According to r2SCAN molecular dynamics, the recoil ejection of N from the surface of initially clean Cu(110) with 8.4 N atoms added per nm² (kick along the outward normal to the N atom, which has 4 N-Cu bonds to the surface and is outermost, 0.72 nm² cell at 0 K, one trajectory after a recoil of 6.308 eV) has an elevation of N relative to its starting height at an elapsed time of 81.39 fs of 3.56 Å.